{"compound": "NTi", "space_group": "Fm3̄m, cubic", "system": "diffusion of interstitial P, P replacing N at rest, the N atom kicked out, gas reference P2 at 1 bar, dilute, no compounds formed", "method": "r²SCAN+rVV10 + harmonic transition-state theory on rescaled r²SCAN geometries and vibrations", "remark": "not checked against measurements; the small cell strains the interstitial, raising its energy; the small cell strains the saddle, raising its energy; a lower path may have been missed", "log10 permeability in atoms/(m·s) at 100 °C": -107.0, "log10 permeability in atoms/(m·s) at 400 °C": -51.3, "log10 permeability in atoms/(m·s) at 800 °C": -25.4}
{"compound": "SiH₃N(CH₃)₂* → N(CH₃)₂* + SiH₃* on silicon-terminated tetragonal WSi₂(112) with 6.4 preadsorbed Br/nm²", "system": "1.24 nm² of surface per periodic cell", "method": "optB88-vdW//rev-vdW-DF2", "remark": "the same calculation in rev-vdW-DF2 missed its lab check on clean surfaces' barriers; the layer has a lower arrangement that the search missed; the surface itself rearranges; it binds differently on the clean surface", "transition-state energy relative to that on the clean surface, both referenced to the gas phase [eV]": 2.13}
{"compound": "H₂* dissociation to 2 H* on Cp/Ir(211) at 2.2 Cp/nm²", "system": "1.82 nm² of surface per periodic cell", "method": "rev-vdW-DF2", "remark": "not checked against measurements; it may split as it lands", "surface reaction energy ΔE, each adsorbate in its own cell [eV]": -1.04}
{"compound": "4H-SiC(0001̄):H (1 H per top C)", "system": "etch step (*Si)CH3 + *Si-H → *Si-*Si + CH4(g) (CH4 leaving, with a neighbour's H; once the site has reacted with 2 H2), computational cell spanning 0.98 nm² in the surface plane", "method": "RPBE//r²SCAN+rVV10", "remark": "r2SCAN+rVV10 missed its lab check on barriers; may include the relief of strain in an etched pit; on the hexagonally stacked one of this polytype's two terraces; other bonds change too", "reverse barrier height measured from the adsorbed product state [eV]": 2.67}
{"compound": "ferroelectric o-phase (Pca21) Hf₀.₅Zr₀.₅O₂ (111) layer between two grounded Ru (0001) contacts", "system": "6 cation planes thick, ordered alloy, hcp Ru strained to fit the film, abrupt single-domain model, polarization counted from cubic fluorite, with Sc in place of all the outermost cations and 1/2 O removed for each outermost cation at its top interface", "method": "RPBE on r²SCAN+rVV10 geometries", "remark": "not checked against measurements", "interface-averaged electron Schottky barrier in the up-polarized state minus that in the down-polarized state [eV]": -0.10, "energy difference between polarization states (up minus down) [J m-2]": -0.09}
{"compound": "SiO₂ on Si₀.₇₅Ge₀.₂₅(001) coherently strained to Si", "system": "Si dangling bond (backed by two Si and one Ge, a model of the Pb1 centre) with added H near the interface, in the Si₀.₇₅Ge₀.₂₅, 1.0 Å away from interface 1", "method": "HISS", "remark": "one site in one model; a lower structure may be missing; the same calculation in HSE06 missed its lab check", "H binding energy at fixed charge state q = 0 (free-atom reference, positive = bound) [eV]": 3.39, "energy cost of removing the bound H as a free atom with the Fermi energy at the valence band edge Ev of Si₀.₇₅Ge₀.₂₅ [eV]": 3.39, "energy released on binding a free H atom with the Fermi level in the middle of the Si₀.₇₅Ge₀.₂₅ band gap [eV]": 3.39, "energy released on binding a free H atom with the Fermi level at the bottom of the Si₀.₇₅Ge₀.₂₅ conduction band [eV]": 3.33}
{"compound": "wurtzite AlN with Ga on 8.33% of the cation sites and Gd on 8.33% of the cation sites", "system": "stress-free, one quasi-random Al40Ga4Gd4N48 cell, uniform polarization reversal through the layered hexagonal structure", "method": "HSE06 on r²SCAN+rVV10 geometries", "remark": "4f levels left out", "computed band gap (at the transition state) [eV]": 3.81}
{"compound": "ZrO₂ (polar orthorhombic, No. 29) doped with Mg and Ta on 6.25% and 12.5% of the cation sites respectively", "system": "fully relaxed, single Zr₂₆Ta₄Mg₂O₆₄ SQS", "method": "HSE06", "remark": "not checked against measurements", "K_VRH [GPa]": 185, "VRH shear modulus [GPa]": 100}
{"compound": "V_O near the a-Al₂O₃/bixbyite-In₂O₃(001) interface", "system": "1.1 Å into the amorphous Al2O3 from interface 2, at a site bonded to 3 Al + 1 In, Fermi level at the VBM of bixbyite In2O3, against O2 molecules", "method": "HSE06", "remark": "one site in one model; a nearby site is lower; a lower state of another sort isn't counted; not converged with the cell's size; a lower structure may be missing; not checked against measurements", "formation energy, charge state +2 [eV]": -2.33}
{"compound": "excess argon atom in a-WSi₂", "system": "in one cell, at the highest saddle of the easiest endless path, with nearby atoms W 2.53, Si 2.72, Si 2.76, W 2.78 Å away", "method": "r2SCAN", "remark": "a learned potential made the glass", "Bader effective charge of Ar [e]": -0.17, "approximate partial molar volume of argon (per atom) [Å³]": 35.4, "largest displacement magnitude among host atoms (on Si) [Å]": 2.43}
{"compound": "the aqueous cleavage of the Si-O bond of Si(OSiH3)F2-OSiH3 (a cluster model of SiO2) by F⁻", "system": "2 further explicit waters, etchant at 1 mol/L, associative path", "method": "r²SCAN-D4/SMD//B3LYP-D4", "remark": "this method missed its lab check; the change with temperature is unreliable", "log10 of the pseudo-first-order Eyring rate constant per bond in s⁻¹ at 80 °C and 1 mol/L etchant": 4.7}
{"compound": "reaction RhO(MeCp)* → Rh(MeCp)* + O* on Rh(100)", "method": "non-spin-polarized r²SCAN+rVV10//rev-vdW-DF2", "remark": "the same calculation in rev-vdW-DF2 missed its lab check; these minima needn't be the lowest", "forward activation energy from the local minimum immediately preceding the transition state [eV]": 0.253, "Ea,rev from the local minimum directly following the TS [eV]": 0.085}